Calculated properties

r²SCAN predicts that a Ba atom occupying a Zr lattice site in HZO in P21, #4 (an ordered alloy) has a Ba–O nearest-neighbour bond length for charge 0 of 2.47 Å, a Ba off-site displacement, q = 0 of 0.47 Å, a Ba–O nearest-neighbour bond length for charge -1 of 2.33 Å and a Ba off-site displacement, q = -1 of 0.23 Å.